Calculated properties

Hf2GeSi3N8 (Cm, monoclinic) | DFT (PBE) | atomic volume: 10.9 Å³ per atom
Ge3C (C2/m, monoclinic), substitutional antimony on the germanium site (4-fold site), doped with 8.33% antimony | DFT (PBE) | D(E) averaged from about 0.4 eV below to about 0.4 eV above EF: 0.166 states/eV per atom